Computed values

With PBE, we obtain for a (0001) film of Pt2Ni (about 13 Å thick ({111} on the underlying cubic axes), with Pd for the outermost Pt) (remark: doubtful) a magnetization M of 0.52 μB/atom.
Calculations on a sheet of AgAlCl4 [C2/m] (1 layer) with HSE06@PBE yield an electron affinity χ of 2.81 eV.